First-principles data

Task: estimate the r2SCAN+rVV10 result for the (0001) ilmenite-type CdTiO₃ surface.
Answer: surface energy γ 1.05 J/m2

Task: estimate the r2SCAN, without spin-orbit coupling, over all directions result for SrSc₂S₄ (space group Pnma, #62).
Answer: average electron effective mass 0.67 m_0

Q: What does HSEsol give for Rb₃HgI₅ (space group I4/mcm, #140)?
A: The calculated band gap Eg is 3.00 eV.

Q: What does DFT (r2SCAN) give for Fe₁₄CoAl (space group Cmmm, #65)?
A: The elongation of the Wulff polyhedron is 1.017, the equilibrium crystal shape (ECS) flatness is 1, the ⟨γ⟩_Wulff is 2.53 J/m2, the formation energy of a 5 nm nanoparticle is 0.154 eV/atom and the sphericity of the Wulff shape is 0.97.

Task: estimate the r2SCAN+rVV10 result for TiVSe4 (space group P2/m).
Answer: interlayer slip barrier per unit area 2.94 meV/Å^2 and sliding energy barrier (higher value if there are two interlayer gaps) 2.94 meV/Å^2

Q: What does r2SCAN+rVV10 give for the (0001) In₂CrTe₄ surface (space group P3̄m1, #164)?
A: The surface energy γ is 0.13 J/m2.

Q: What does DFT (r2SCAN) give for spinel CuCr₂Se₄?
A: The shear modulus μ is 31 GPa and the Young's modulus of elasticity is 82 GPa.

Task: estimate the r2SCAN+U result for the (001) pseudobrookite CoTi₂O₅ surface.
Answer: surface energy γ 0.98 J/m2

Q: What does DFT (r2SCAN) give for K₁₆Na₁₆PbO₃(TeO₃)₁₅ (space group P3, #143)?
A: The calculated band gap Eg is 2.59 eV.

Q: What does DFT (r2SCAN) give for the (001) BaRuP surface (space group P4/nmm, #129)?
A: The H₂O adsorption energy using the regularized-restored SCAN (r²SCAN) functional is -0.70 eV, the NH₃ adsorption energy using the regularized-restored SCAN (r²SCAN) functional is -0.54 eV and the r2SCAN adsorption energy difference (H₂O minus NH₃) is -0.153 eV.

Task: estimate the r2SCAN+rVV10 result for the (101) surface of ZnInAlSe4 (space group I-4) (remark: may be polar).
Answer: surface energy γ 0.59 J/m2

Q: What does the study of doping limits (r2SCAN+rVV10, against HSE06's band edges) give for CsYHgSe₃ (space group Cmcm, #63)?
A: The n-type doping limit below the conduction band minimum is 0.58 eV and the p-type doping limit relative to the valence band maximum is 0.00 eV.

Task: estimate the DFT (r2SCAN) result for ScFe₆Sn₆ (space group P6/mmm, #191).
Answer: density 8.16 g/cm^3, formation energy ΔEcp relative to the most competing phases 51 meV atom⁻¹, E_coh 4.03 eV/atom and electronic density of states at the Fermi level N(EF) 0.45 per eV per atom

Q: What does DFT (r2SCAN) give for a P interstitial defect (Pᵢ) in BaNiGe (space group Pnma, #62) (remark: with the framework broken)?
A: The binding energy of a single interstitial P atom is 0.48 eV.

Task: estimate the r2SCAN+U result for Sr₂CoSi₂O₇ (space group P4̄2₁m, #113).
Answer: compression modulus 96 GPa

Task: estimate the DFT (r2SCAN) result for Y5ThN4 (space group C2/m).
Answer: density 6.43 g/cm^3, formation energy ΔEcp relative to the most competing phases 114 meV atom⁻¹, E_coh 6.02 eV/atom and electronic density of states at the Fermi level N(EF) 0.40 per eV per atom

Q: What does DFT (r2SCAN) give for a neutral missing O atom (Va_O) in V₃Si₂O₈ (space group P2₁/c, #14)?
A: The total magnetic moment change ΔM upon vacancy formation is 0.00 μ_B.

Task: estimate the hybrid DFT (HSE06) result for BiTiNbO₆ (space group P1, #1).
Answer: calculated direct gap Eg^dir 3.84 eV, calculated E_gap with SO coupling 3.48 eV, density 6.14 g/cm^3 and formation energy ΔEcp relative to the most competing phases 7 meV atom⁻¹

Q: What does DFT (PBEsol) give for the (101) CoSi₄ surface (space group I4/mmm, #139) (NM calculation)?
A: The WF is 4.67 eV.

Task: estimate the DFT (r2SCAN) result for Pd₂AuBi (space group Fm3̄m, #225) (remark: with spin-orbit coupling).
Answer: formation energy ΔEcp relative to the most competing phases 53 meV atom⁻¹

Q: What does DFT (PBEsol) give for Ti2AsTe2 (space group R-3m)?
A: The ΔEf is -0.83 eV/atom.

Task: estimate the hybrid DFT (HSE06) result for Sr₁₆Sc₇GaW₈O₄₈ (space group P1̄, #2).
Answer: ΔEf -2.89 eV/atom

Task: estimate the r2SCAN+U result for Cu4Al7GeO16 (space group P2/m).
Answer: shear modulus μ 84 GPa and Young's modulus of elasticity 221 GPa

Q: What does r2SCAN+rVV10 give for the (100) SiTeS surface (space group P2₁/c, #14)?
A: The surface energy γ is 0.13 J/m2.